formula  symmetry  theory  result
Sc4AuSbO  Cmcm, No. 63  r2SCAN meta-GGA  Sc 3d contribution to N(EF) in states per eV per Sc atom 0.46; Au 5d contribution to N(EF) in states per eV per Au atom 0.038; Sb 5s contribution to N(EF) in states per eV per Sb atom 0.009; Sb 5p contribution to N(EF) in states per eV per Sb atom 0.048; O 2p contribution to N(EF) in states per eV per O atom 0.023
SrPdP  P63/mmc  r2SCAN meta-GGA  wavelength of the dip in reflectivity 470 nm; reflectance R(λ_dip) 41 %